We ran r2SCAN meta-GGA on an ordered alloy formed by replacing 1 out of every 8 Ti atoms with Nb in TiN (titanium mononitride) (Fm-3m, cubic) (neutral Ti7NbN8 cell of symmetry Fm-3m) (remark: good to about 1 Å³) and found that its solute-induced change in volume ΔV per atom of niobium, referenced to the pure matrix is 2.7 Å3.